[r2SCAN+rVV10] a 3-atom Pt cluster on bare α-Al2O3(0001), unreacted with the surface (remark: this method missed its lab check; the flat form isn't level): energy of the heaped or upright form less the flat-lying form = 0.42 eV
[HSE06+D3(BJ)//r2SCAN+rVV10] monolayer MoTe2 with an adsorbed Mo_6 cluster, unreacted with the surface (remark: the same calculation in r2SCAN+rVV10 missed its lab check; rests on an intact structure that is metastable against reacting with the surface; the program warned about an electronic state): energy of the heaped or upright form less the flat-lying form = -1.31 eV
[DFT-PBEsol] monolayer WSe2 with an adsorbed Ta_2 cluster, unreacted with the surface (remark: the same calculation in r2SCAN+rVV10 missed its lab check; rests on an intact structure that is metastable against reacting with the surface; the heaped form may be barely stable, or a saddle; the flat form isn't level): energy of the heaped or upright form less the flat-lying form = 1.03 eV
[r2SCAN+rVV10] 6-atom Rh nucleus on an Ag(111) substrate, unreacted with the surface (remark: this method missed its lab check; the program warned about an electronic state): energy of the heaped or upright form less the flat-lying form = 0.16 eV
[rev-vdW-DF2] cluster of 5 Ta atoms on graphene, unreacted with the surface (remark: the same calculation in r2SCAN+rVV10 missed its lab check): energy of the heaped or upright form less the flat-lying form = -2.26 eV
[r2SCAN+rVV10] cluster of 3 Rh atoms on Ru(0001) precovered with 0.25 ML of O at hcp sites in a (2×2) pattern, unreacted with the surface (remark: this method missed its lab check; rests on an intact structure that is metastable against reacting with the surface; the slab's magnetism may be an artefact): energy of the heaped or upright form less the flat-lying form = 2.13 eV
[HSE06+D3(BJ)//r2SCAN+rVV10] a 4-atom Ni cluster on monolayer MoS2, unreacted with the surface (remark: the same calculation in r2SCAN+rVV10 missed its lab check; the program warned about an electronic state): energy of the heaped or upright form less the flat-lying form = 0.07 eV
[HSE06+D3(BJ)//r2SCAN+rVV10] monolayer MoSe2 with an adsorbed Ir_2 cluster, unreacted with the surface (remark: the same calculation in r2SCAN+rVV10 missed its lab check; rests on an intact structure that is metastable against reacting with the surface; the flat form isn't level): energy of the heaped or upright form less the flat-lying form = 0.08 eV
[rev-vdW-DF2] 4-atom cluster of gold on an α-cristobalite SiO2(101) slab terminated with 4.9 single silanols nm⁻², unreacted with the surface (remark: the same calculation in r2SCAN+rVV10 missed its lab check; may include a change of the surface itself): energy of the heaped or upright form less the flat-lying form = -0.22 eV
[r2SCAN+rVV10] 4-atom Ag cluster on the bare TiN(100) surface, unreacted with the surface (remark: this method missed its lab check; a larger cell may hold a lower, longer shape): energy of the heaped or upright form less the flat-lying form = 0.73 eV
[RPBE] 5-atom Ag nucleus on a Ti(0001) substrate, unreacted with the surface (remark: the same calculation in r2SCAN+rVV10 missed its lab check; the slab's magnetism may be an artefact): energy of the heaped or upright form less the flat-lying form = 0.96 eV
[rev-vdW-DF2] a 3-atom Ag cluster on bare β-Si3N4(0001), unreacted with the surface (remark: the same calculation in r2SCAN+rVV10 missed its lab check; the surface is metastable, as it has a lower form; the flat form isn't level): energy of the heaped or upright form less the flat-lying form = 1.01 eV
[rev-vdW-DF2] 5-atom Mn cluster on the bare AlN(10-10) surface, unreacted with the surface (remark: the same calculation in r2SCAN+rVV10 missed its lab check): energy of the heaped or upright form less the flat-lying form = 0.78 eV
[r2SCAN+rVV10] a 5-atom Rh cluster on bare wurtzite ZnO(10-10), unreacted with the surface (remark: this method missed its lab check; the flat form isn't level): energy of the heaped or upright form less the flat-lying form = -0.02 eV
[RPBE] 4-atom Ag nucleus on a Co(0001) substrate, unreacted with the surface (remark: the same calculation in r2SCAN+rVV10 missed its lab check): energy of the heaped or upright form less the flat-lying form = 0.44 eV
[RPBE] 5-atom Mo cluster on θ-TaN(0001) terminated by one monolayer of NH in the next N positions, unreacted with the surface (remark: the same calculation in r2SCAN+rVV10 missed its lab check; a much lower form may have been missed; rests on an intact structure that is metastable against reacting with the surface; an idealized termination): energy of the heaped or upright form less the flat-lying form = -3.51 eV